Computed values

r²SCAN gives La4Ti4SiGeO18 (Cm) (remark: doubtful: the cell and its end members may not have kept one structure) an energy of mixing from La2Ti2SiO9 and La2Ti2GeO9 in the C2/m structure of -0.633 meV/atom.